hybrid DFT (HSE06) predicts that the (001) face of MoO<sub>6</sub>Si<sub>2</sub> in C2/c, No. 15 (film 4.9 angstroms in thickness) has an ionization energy of 5.38 eV.